{"compound": "P-4m2 phase of Si3Ge with vanadium substituted for 2.08% of its silicon atoms (7.5×10²⁰ dopants per cm³)", "system": "ordered-alloy crystal, periodically repeated neutral dopant, C2v site next to 2 Si and 2 Ge, fixed undoped r2SCAN cell, no spin–orbit coupling", "method": "LAK on r²SCAN geometries", "remark": "not checked against measurements; another form is close in energy, and other methods may prefer it", "mean energy of the majority-spin V d level in the conduction band above the valence band edge [eV]": 1.40, "lower edge of the majority-spin V d band in the conduction band relative to the VBM [eV]": 1.11, "top of the spin-majority V d-derived band in the CB, measured from the VBM [eV]": 1.89, "fractional occupation of the majority-spin V d level in the CB [%]": 0.0, "localization on V of the majority-spin V d level in the CB [%]": 49}